Calculated properties

formula; case; theory; remark; absolute value of the vacuum-level discontinuity across the film [eV]
t-HfO2 (101) slab in vacuum (P42/nmc, 5 cation layers); hkl in the 3.6 × 3.6 × 5.2 Å cell setting, NH-for-O substitution at 2 per 45 Å² on each face; LDA on r2SCAN+rVV10 geometries; "not checked against measurements; it may have no barrier to the lower form; sensitive to the arrangement of H; only metastable"; 0.00
free-standing (010) slab of antipolar orthorhombic (Pbca) ZrO2 with 6 cation layers; hkl in the 10.1 × 5.3 × 5.1 Å cell setting, NH-for-O substitution at 2 per 51 Å² on each face; r2SCAN on r2SCAN+rVV10 geometries; "not checked against measurements; sensitive to the arrangement of H"; 0.00